Calculated properties

Compound; Symmetry; Case; Functional; Remark; Result
TiPdNiSn; F-43m; -; r²SCAN+rVV10; -; volume per atom 15.2 Å^3/atom
BaCu2Se2; P-3m1; (11-20) surface, 10.4 Å film; HSE06; -; E_vac − E_VBM 3.97 eV
HfSn2S6; P-31m; 2D slab, N = 2 layers; HISS; -; calculated energy gap 2.30 eV
Rb2NaIrBr6; P-3m1; -; PBEsol; without LO-TO splitting; top zone-centre optical mode 226 cm^-1
Ca3Ta3WN8; R-3m; carbon dopant on a nitrogen site (6-fold site), substituted fraction x = 1/16; r2SCAN; -; substitution energy E_sub 2.06 eV
VAl2; Fddd; Ge substituting for Al (next to 8 Al and 4 V), 1 in 32; optPBE-vdW; doubtful: it includes the strain energy of another functional's geometry; substitution energy E_sub 0.53 eV
BaSr2Ga2Al3; P63/mmc; -; HSE03; -; density of states N(E) averaged over approximately EF ± 0.4 eV 0.348 states/eV per atom
Ti2Sn3SSe9; P1; phosphorus dopant on a selenium site (site 6 of 9), substituted fraction x = 1/18; N12; doubtful: it includes the strain energy of another functional's geometry; substitution energy E_sub 1.64 eV
Y4InGaO; Pm; -; GAM; doubtful: it includes the strain energy of another functional's geometry; enthalpy of mixing ΔH_mix from the P21/m end members Y4In2O and Y4Ga2O 14.25 meV per atom
PrAuAl; Pnma; -; PBEsol; -; "a 7.400 Å; unit-cell edge length b 4.539 Å; unit-cell parameter c 7.631 Å; density 9.456 g/cm³; mean distance to the closest neighbouring atom 2.777 Å; shortest interatomic distance 2.647 Å"
Fe2CoPd3(101) slab; P4/mmm; 10.3-Å-thick slab; PBEsol; -; calculated energy gap 0.00 eV
CuIn4MnSe8; R3m; neutral indium-site vacancy (4-fold site), 28 atoms/cell; PBEsol; -; "mean radial shift ⟨Δr⟩ of the defect's first neighbours (negative if inward) -0.106 Å; largest atomic shift in the host crystal 0.243 Å"